P-3m1 hexagonal La2O3 (0001) film, free-standing, 6 cation layers, (hkl) relative to a 3.9 Å × 3.9 Å × 6.1 Å cell, 2 × 2 in-plane supercell, adsorbate-free, 1 Al on La sites per 53 Å² cell, dopants in the slab's central layers
functional: one-shot HSE06 on r2SCAN+rVV10 orbitals and geometries
remark: not checked against measurements
solution energy (taking up corundum and giving off hexagonal La2O3): 1.236 eV per Al

a free-standing (-111) film of 6 cation layers cut from monoclinic (P21/c) ZrO2, with 2 H2O taken up on each face, doped with 2 Al for Zr and 1 O vacancy per 44 Å² cell, dopants in the second cation layer
functional: PBEsol on r2SCAN+rVV10 geometries
remark: not checked against measurements
ΔE_sol vs. corundum and monoclinic ZrO2: 0.996 eV per Al